Computed values

| compound | space group | system | functional | result |
|---|---|---|---|---|
| KB2F7 | C2 | - | PBE | mass density 1.74 g/cm3; decomposition energy ΔE$_d$ (compound minus competing phases) 6 meV per atom; cohesive energy 5.08 eV/atom |
| trigonal LaMnRuO$_6$ | #149 | - | r²SCAN | ΔE$_f$ -2.2 eV/atom |
| orthorhombic K$_2$IrH$_7$ | #44 | - | r²SCAN | magnetic moment 0.0 μB/atom |
| orthorhombic Mn$_2$RhS$_4$ | #74 | - | r²SCAN+rVV10 | ΔE$_f$ -0.9 eV/atom |
| tetragonal Na$_2$MgF$_4$ | #139 | - | r²SCAN+rVV10 | mass density 2.84 g/cm3; decomposition energy ΔE$_d$ (compound minus competing phases) 64 meV per atom; cohesive energy 4.41 eV/atom |
| orthorhombic Ce$_2$Rh$_3$Ge$_5$ | #72 | - | r²SCAN | ΔE$_f$ -0.9 eV/atom |
| monoclinic HfTa$_3$VC$_5$ | #8 | spin-unpolarized | r²SCAN | ΔE$_f$ -0.7 eV/atom |
| rhombohedral LuBi(BO$_3$)$_2$ | #148 | - | r²SCAN | ΔE$_f$ -2.6 eV/atom |